Computed values

formula; space group; functional; density [g/cm3]; N(EF) [per eV per atom]
WCoPt2; I4/mmm; revTPSS; 18.95; 1.17